DFT results

At the r²SCAN level, an O atom (bonded to 1 In, 1 Ga and 1 Zn at 1.79 to 2.10 Å) in InGaZnO4 quenched into the amorphous state at 3 K ps⁻¹ (defect-free quenched configuration #3) (remark: such values missed their lab check; a learned potential made the glass) shows a ¹⁷O C_Q of 4.69 MHz and a ηQ of 0.47.